Calculated properties

Crystal  Symmetry  lab value  Theory  Result
Zr3O4F4  P-6  -  r2SCAN  crystal density 4.48 g/cm³; energy above the lowest-energy combination of other phases 103 meV/atom; cohesive energy of the solid 6.68 eV atom⁻¹
LiNO3  R-3c  density = 2310 kg/m³ (solid near melting temperature)  r2SCAN+rVV10  crystal density 2.49 g/cm³; energy above the lowest-energy combination of other phases -278 meV/atom; cohesive energy of the solid 4.08 eV atom⁻¹
Cl4InNaZn  Pnma  -  r2SCAN+rVV10  crystal density 3.17 g/cm³; energy above the lowest-energy combination of other phases 37 meV/atom; cohesive energy of the solid 3.01 eV atom⁻¹
Br4CaLu2Te2  C2/m  -  r2SCAN+rVV10  crystal density 5.38 g/cm³; energy above the lowest-energy combination of other phases 28 meV/atom; cohesive energy of the solid 4.40 eV atom⁻¹
BiPbSe4Y  P2/m  -  r2SCAN  crystal density 6.37 g/cm³; energy above the lowest-energy combination of other phases 36 meV/atom; cohesive energy of the solid 3.86 eV atom⁻¹
Ag2Te3  C2/c  -  r2SCAN+rVV10  crystal density 7.27 g/cm³; energy above the lowest-energy combination of other phases 37 meV/atom; cohesive energy of the solid 2.78 eV atom⁻¹
In2Y  P63/mmc  -  r2SCAN  crystal density 6.99 g/cm³; cohesive energy of the solid 3.51 eV atom⁻¹; DOS at E_F 0.497 per eV per atom
Cl2MoNbZr2  P4mm  -  vdW-DF3-opt2  crystal density 6.26 g/cm³; DOS at E_F 0.903 per eV per atom
HLiPd2  I4/mmm  -  PBEsol  crystal density 8.58 g/cm³; DOS at E_F 0.33 per eV per atom
O6PaSr2Y  Fm-3m  -  r2SCAN  crystal density 5.95 g/cm³; energy above the lowest-energy combination of other phases 157 meV/atom; cohesive energy of the solid 6.60 eV atom⁻¹
Cd6O20TeTi6  P1  -  r2SCAN  crystal density 5.83 g/cm³; energy above the lowest-energy combination of other phases 43 meV/atom; cohesive energy of the solid 5.21 eV atom⁻¹
P2Pt6Sr  Pa-3  -  r2SCAN  crystal density 14.20 g/cm³; energy above the lowest-energy combination of other phases -39 meV/atom; cohesive energy of the solid 5.49 eV atom⁻¹; DOS at E_F 0.36 per eV per atom
CaK2RhSi  P4/nmm  -  r2SCAN  crystal density 2.12 g/cm³; cohesive energy of the solid 3.26 eV atom⁻¹
AlBNa2S4  I-42m  -  r2SCAN  crystal density 2.20 g/cm³; cohesive energy of the solid 3.95 eV atom⁻¹
H3LiNa2S3  Cm  -  r2SCAN+rVV10  crystal density 1.70 g/cm³; energy above the lowest-energy combination of other phases 21 meV/atom; cohesive energy of the solid 3.05 eV atom⁻¹
GeMgZn  P4/nmm  -  r2SCAN  crystal density 5.01 g/cm³; energy above the lowest-energy combination of other phases 61 meV/atom; cohesive energy of the solid 2.47 eV atom⁻¹; DOS at E_F 0.22 per eV per atom